Simulation summary

## ThTe2O6 [P2_1/c]
r2SCAN results
total (electronic + ionic) dielectric constant: 12.7

## PrKTe2 [R-3m], hole carriers
HSE06 results
thermopower S with 1e+18 carriers/cm³ at 600 K: 594 μV/K
thermopower S with 1e+19 carriers/cm³ at 600 K: 397 μV/K
thermopower S with 1e+20 carriers/cm³ at 600 K: 209 μV/K
thermopower S with 1e+21 carriers/cm³ at 600 K: 75 μV/K